BSeF (#156)
functional: r2SCAN+rVV10 shifted to the HSE06 gap
ordinary-ray index of refraction at a wavelength of 589 nm: 2.36
RI at 589 nm (along c): 1.81

BaRh2Sn2 (#129)
functional: r²SCAN
closest Rh–Sn contact distance: 2.66 Å
closest Ba–Rh contact distance: 3.54 Å

RbLaSe2 (#194)
functional: r2SCAN+rVV10
conduction-band density-of-states effective mass: 1.6 m₀
CB effective density of states at 300 K: 4.9e+19 cm⁻³
energy offset of the second conduction band from the first: 0.22 eV
hole mass: 1.7 m₀
hole DOS effective mass: 7.7 m₀
effective density of states in the valence band at 300 K: 5.3e+20 cm⁻³

BaNi2Sn2O7 (#139)
functional: r2SCAN+U shifted to the HSE06 gap
n(0): 2.02
ion-clamped dielectric constant: 4.07
refractive index at 589 nm: 2.06
birefringence Δn at long wavelengths: 0.003
Δn at 589 nm: 0.007
Abbe number Vd: 28

LaMnC2 (#38)
functional: r²SCAN
shear modulus: 83.9 GPa
Young's modulus E: 206 GPa
ν: 0.23
density: 6.18 g/cm³
bulk modulus: 122 GPa
Ranganathan–Ostoja-Starzewski anisotropy index: 0.22

BaIr2F12 (P-1)
functional: r2SCAN+rVV10
⟨q_Bader⟩(Ba): 1.79 e
⟨q_Bader⟩(Ir): 2.50 e
⟨q_Bader⟩(F): -0.57 e

AlTi2O4 (I-4)
functional: r2SCAN+U
electric field gradient Vzz at Ti: 3.92 ×10²¹ V/m²
titanium electric field gradient (EFG) asymmetry parameter: 0.82
absolute value of the nuclear quadrupole coupling constant of titanium: 23.4 MHz
highest NQR transition frequency for Ti: 4.65 MHz

chloroaniline (#62)
functional: r2SCAN+rVV10
closest H–N contact distance: 1.01 Å
closest C–H contact distance: 1.08 Å
closest C–N contact distance: 1.38 Å
NN C–C separation: 1.39 Å
closest C–Cl contact distance: 1.75 Å